Simulation summary

formula & case & theory & remark & result \\
\hline
the reaction HCOOH* → HCO* + OH* on Ir(211) precovered with 1.8 CH2CHCH2 per nm² & 1.09 nm² cell & harmonic transition-state theory on RPBE//rev-vdW-DF2 & any barrier to entering the layer is left out & log10 of the reaction probability per collision from the gas (300 °C, if the layer doesn't block it) -8.2 \\
reaction Ru(cod)(CO)3* → Ru(CO)3* + cod* on Ru(0001) precovered with 7.5 NH per nm² & 1.59 nm² cell, cod: 1,5-cyclooctadiene & harmonic transition-state theory on rev-vdW-DF2 & this method missed its lab check on clean surfaces' barriers; the layer has a lower arrangement that the search missed; only an estimate, as no saddle converged; may be too fast, as any rise to the separated fragments isn't counted & log10 of the reaction probability per collision from the gas (300 °C, if the layer doesn't block it) 0.0 \\
MoO$_2$Cl$_2$* → MoO$_2$Cl* + Cl* on Mo(321) precovered with 5.4 Al/nm² & 1.11 nm² surface supercell & harmonic transition-state theory on RPBE//rev-vdW-DF2 & may be too fast, as any rise to the separated fragments isn't counted & log10 of the reaction probability per collision from the gas (300 °C) 0.0 \\
reaction Co(acac)3* → Co(CH3C(O)CHC(CH2)O)(acac)2* + H* on Si-terminated CoSi2(111) precovered with 6.1 H per nm² & 1.49 nm² cell, acac: acetylacetonate & harmonic transition-state theory on RPBE//rev-vdW-DF2 & any barrier to entering the layer is left out; may be too fast, as any rise to the separated fragments isn't counted & log10 of the reaction probability per collision from the gas (300 °C, if the layer doesn't block it) -28.2 \\
the reaction AlCl3* → AlCl2* + Cl* on Al-terminated RuAl(100) precovered with 13.0 F per nm² & 1.07 nm² cell & harmonic transition-state theory on optB88-vdW//rev-vdW-DF2 & the same calculation in rev-vdW-DF2 missed its lab check on clean surfaces' barriers; the barrier may be too high, as the path starts above the reactants' lowest state; the saddle has no imaginary mode on a rigid slab; the surface itself rearranges; the layer rearranges into a higher form than its reference, and a lower one may exist; any barrier to entering the layer is left out; may be too fast, as any rise to the separated fragments isn't counted & log10 of the reaction probability per collision from the gas (300 °C, if the layer doesn't block it) 0.0 \\
elementary step SiI$_3$N(C(CH$_3$)(NCH$_3$))(CH$_3$)* → SiI$_3$* + Me-amd* on Ni/Si-terminated NiSi(010), axis setting b < a < c & Me-amd: N,N'-dimethylacetamidinate & harmonic transition-state theory on r2SCAN+rVV10//rev-vdW-DF2 & the same calculation in rev-vdW-DF2 missed its lab check on barriers; the path may rise further; only an estimate, as no saddle converged; further bonds break past the saddle & log10 of the reaction probability per collision from the gas (300 °C) 0.0 \\
reaction RhCp(CO)2* → RhCp(CO)* + CO* on Rh(211) precovered with 7.9 NH per nm² & 1.78 nm² surface supercell & harmonic transition-state theory on rev-vdW-DF2 & this method missed its lab check on clean surfaces' barriers; the barrier may be too high, as the path starts above the reactants' lowest state; may be too fast, as any rise to the separated fragments isn't counted & log10 of the reaction probability per collision from the gas (300 °C, if the layer doesn't block it) 0.0 \\
reaction MoH2Cp2* → MoH2(cyclo[CCHCHCHCH])(Cp)* + H* on Si-terminated tetragonal MoSi2(112) precovered with 6.1 Cl per nm² & 1.65 nm² surface supercell & harmonic transition-state theory on optB88-vdW//rev-vdW-DF2 & the same calculation in rev-vdW-DF2 missed its lab check on clean surfaces' barriers; the surface itself rearranges; the layer rearranges into a higher form than its reference, and a lower one may exist; the search may have missed a lower arrangement of the layer; may include a further rebuilding of the surface; may be too fast, as any rise to the separated fragments isn't counted & log10 of the reaction probability per collision from the gas (300 °C, if the layer doesn't block it) -11.5 \\